Ag2Te2Se [P-1], Pb substituting for Ag (next to 3 Ag and 5 Te), 1 in 12; r2SCAN-L (remark: doubtful: it includes the strain energy of another functional's geometry); substitution energy: -0.22 eV
hexagonal yttrium indate [#185], Cu<sub>In</sub>, 1 in 6; r2SCAN+rVV10 (remark: doubtful: it includes the strain energy of another functional's geometry); substitution energy: 3.57 eV
Pb<sub>4</sub>CdTe<sub>5</sub> [#12], Bi<sub>Pb</sub> (site 2 of 2), 1 in 12; rev-vdW-DF2 (remark: doubtful: it includes the strain energy of another functional's geometry); substitution energy: 0.87 eV
Ir<sub>2</sub>Ni<sub>5</sub>Ga [#69], Zn<sub>Ga</sub>, 1 in 4; r2SCAN; substitution energy: 0.51 eV
anatase titanium(IV) oxide, Bi<sub>Ti</sub>, 1 in 10; HSE06; substitution energy: 8.62 eV
SnSi<sub>5</sub> [#1], As<sub>Si</sub> (site 8 of 10), 1 in 30; PET-OMAD-S (machine-learned potential); substitution energy: 0.43 eV
Mg2Cd4S5Se [Cm], Al substituting for Cd (site 2 of 4), 1 in 12; LDA (remark: doubtful: it includes the strain energy of another functional's geometry); substitution energy: -0.06 eV
ordered Hf<sub>0.5</sub>Zr<sub>0.5</sub>Al<sub>2</sub> [#216], Sc<sub>Zr</sub>, 1 in 4; r2SCAN; substitution energy: 0.24 eV
tungsten diarsenide (WAs<sub>2</sub>) [#12], Ru<sub>W</sub>, 1 in 12; r2SCAN+SOC; substitution energy: -0.23 eV
ferric fluoride (FeF<sub>3</sub>) [#141], Pb<sub>Fe</sub>, 1 in 8; r2SCAN+rVV10; substitution energy: 2.23 eV
Zr2SnPtS8 [P-3m1], Rh substituting for Pt, 1 in 4; r2SCAN+rVV10; substitution energy: 0.48 eV
InGaPAs [#25], N<sub>P</sub> (next to 2 Ga and 2 In), 1 in 8; r2SCAN+D3(BJ); substitution energy: 1.26 eV